Calculated properties

* Mo(110)-(2×1)-O (0.5 ML, threefold hollow sites), reaction MoF6 → MoF5* + F*, 1.12 nm² cell: r2SCAN+rVV10 (remark: this method missed its lab check on barriers; from a constrained structure, not a true saddle; its electronic state is in doubt) transition-state energy (relative to the separated reactants) -1.64 eV
* bare (0001) face of cobalt, reaction C4H7O* + H2 → butanal + H* at a full inhibitor layer of butanal (bound by butanal → C4H7O* + ½ H2; 6.1 per nm²), 1.47 nm² cell: optB88-vdW//r2SCAN+rVV10 (remark: r2SCAN+rVV10 missed its lab check on layers' densities and losses; the reference surface relaxed to a lower form; the surface rearranged as it relaxed) reaction energy (from the separated reactants to the separated products) 0.24 eV, reaction energy (from the separated reactants to the separated products, with the surface annealed) 0.20 eV
* bare (0001) face of ruthenium, reaction HfCl4 → HfCl3* + Cl* at a full inhibitor layer of 1-hexene (bound by BuCHCH2 → C6H11* + ½ H2; 4.4 per nm²), less one molecule per cell,, 1.57 nm² cell, gas at 10 Pa: transition-state theory on rev-vdW-DF2//r2SCAN+rVV10 (remark: not checked against measurements; from a constrained structure, not a true saddle; the inhibitors move aside, over an unknown barrier; the product can fall back, so it assumes a further step that takes 1 s; the top may be a constrained point on the way into the layer; with estimated vibrations) log10 of the net rate per site in s⁻¹, ignoring competing reactions (150 °C) -3.1, log10 of the net rate per site in s⁻¹, ignoring competing reactions (250 °C) -5.0, log10 of the net rate per site in s⁻¹, ignoring competing reactions (350 °C) -6.3
* bare (110) face of tungsten, tetrakis(dimethylamido)hafnium adsorbed on a full inhibitor layer of acetone (bound by acetone → C3H5O* + ½ H2; 4.7 per nm²), 1.48 nm² cell, gas at 10 Pa: transition-state theory on r2SCAN+rVV10 (remark: not checked against measurements; with estimated vibrations) log10 of the equilibrium fractional coverage by the intact molecule, ignoring reactions (250 °C) -8.3
* amorphous HfO2 with 6.7×10¹⁴ OH/cm², inhibitor layer of butylsilane (bound by SiH3(nBu) + H* → SiC4H11* + H2), 1.19 nm² cell: rev-vdW-DF2//r2SCAN+rVV10 (remark: r2SCAN+rVV10 missed its lab check on layers' densities and losses; one patch of a glass that a learned potential made; this layer may not form) saturation coverage (until sites run out or further molecules gain over 0.6 eV less than the first) 4.2 molecules per nm²
* model Ru native oxide: disordered RuO2 overlayer on Ru(0001), 3.8 OH per nm², reaction O-H* + RuCp2 → O-Ru(C5H5)* + CpH (RuCp2 = bis(cyclopentadienyl)ruthenium), 1.57 nm² cell, gas at 10 Pa: transition-state theory on r2SCAN+rVV10 (remark: this method missed its lab check on sticking probabilities; one patch of a glass that a learned potential made) Arrhenius activation energy of the reaction from the adsorbed state (250 °C) 1.48 eV, log10 of the prefactor of the reaction from the adsorbed state in s⁻¹ (250 °C) 13.0, log10 of the rate constant of the reaction from the adsorbed state in s⁻¹ (250 °C) -1.3, log10 of the reverse rate constant in s⁻¹ (250 °C) 5.0, log10 of the reaction probability per collision (250 °C) -8.4
* amorphous TiO2 at 4.1 OH·nm⁻² bearing the O-Ru(EtCp)* species left when Ru(EtCp)(NC4H4) reacts with O-H* and loses its pyrrolyl ligand as pyrrole, reaction Ru(EtCp)* + H2 → RuH(EtCp)* + H* (with that H on an atom that held the fragment), 1.46 nm² cell, gas at 10 Pa: transition-state theory on HSE06-D3(BJ)//r2SCAN+rVV10 (remark: not checked against measurements; one patch of a glass that a learned potential made; with estimated vibrations) log10 of the rate constant of the reaction from the adsorbed state in s⁻¹ (250 °C) 0.4
* bare (111) face of rhodium, reaction MoO2Cl2 → MoO2Cl* + Cl* at a full inhibitor layer of butanethiol (bound by BuSH → C4H9S* + ½ H2; 7.0 per nm²), 0.99 nm² cell, gas at 10 Pa: transition-state theory on optB88-vdW//r2SCAN+rVV10 (remark: not checked against measurements; an inhibitor lifts off the surface, over an unknown barrier; an unconfirmed saddle; includes a rearrangement of the surface; its electronic state is in doubt; r2SCAN+rVV10's magnetism here may be an artefact; the inhibitors move aside, over an unknown barrier; with estimated vibrations) Arrhenius activation energy of the reaction from the adsorbed state (400 °C) 1.45 eV, log10 of the rate constant of the reaction from the adsorbed state in s⁻¹ (400 °C) 1.8, log10 of the forward rate per site in s⁻¹, ignoring the reverse reaction (400 °C) -7.3
* non-crystalline Si3N4 with 4.3 surface NH2 and 4.3 surface NH per square nanometer, reaction N-H* + CCTBA → N-Co2(CO)6(C6H10·H)* (with further changes of bonds; CCTBA = dicobalt hexacarbonyl tert-butylacetylene), 1.16 nm² cell: optB88-vdW//r2SCAN+rVV10 (remark: r2SCAN+rVV10 missed its lab check on barriers; a higher saddle may lie on the way; a lower path may exist; a lower, reacted state exists; its edge-sharing tetrahedra may be unusually reactive; one patch of a glass that a learned potential made; the slab has a lower form) activation barrier (from the adsorbed state) 2.25 eV
* clean TiN(100) surface, reaction [C6H4N3]* + Mo(CO)6 → [C6H4N3]Mo(CO)5* + CO at a full inhibitor layer of benzotriazole (bound by benzotriazole → C6H4N3* + ½ H2; 5.0 per nm²), less one molecule per cell,, 1.78 nm² cell: optB88-vdW//r2SCAN+rVV10 (remark: not checked against measurements; from a constrained structure, not a true saddle) transition-state energy (relative to the separated reactants) 3.95 eV, activation barrier (from the adsorbed state) 4.46 eV
* GaN(0001), with OH on three in four of the top Ga atoms and H2O on the rest, reaction O-H* + Hf(NMe2)4 → O-Hf(NMe2)3* + HNMe2 (with further changes of bonds; Hf(NMe2)4 = tetrakis(dimethylamido)hafnium), 1.05 nm² cell: r2SCAN+rVV10 (remark: not checked against measurements; other bonds change too; the gaseous product is hardly bound there; the polar slab has an unscreened field; the slab has a lower form) reaction energy (from the separated reactants to the adsorbed products) -2.44 eV
* amorphous SiO2 with 4.1×10¹⁴ OH/cm², reaction AlHMe2 → AlC2H6* + H* (AlHMe2 = hydridodimethylaluminium), 1.45 nm² cell: optB88-vdW//r2SCAN+rVV10 (remark: r2SCAN+rVV10 missed its lab check on barriers; one patch of a glass that a learned potential made; the slab has a lower form) activation barrier (from the adsorbed state) 1.11 eV, transition-state energy (relative to the separated reactants) -0.18 eV